Calculated properties

crystal, case, theory, remark, result
amorphous InGaZnO4, "O atom (bonded to 1 In, 1 Ga and 2 Zn; to 1 In, 1 Ga and 1 Zn without the defect; 3.62 Å from the defect) at an O vacancy (charge 0; the missing O was bonded to 1 In, 1 Ga and 1 Zn; nearest metals In at 1.8 Å, Zn at 1.9 Å, Ga at 2.3 Å, In at 2.9 Å and In at 3.5 Å)", LAK on r2SCAN geometries, such values missed their lab check; a learned potential made the glass, ¹⁷O QCC (C_Q) -2.19 MHz
amorphous In-Ga-Zn oxide (In:Ga:Zn = 2:3:1), "O atom (bonded to 2 Ga and 2 Zn at 1.90 to 2.15 Å), defect-free, quenched sample 2", r²SCAN, such values missed their lab check; a learned potential made the glass, ¹⁷O QCC (C_Q) -2.34 MHz; η_Q 0.39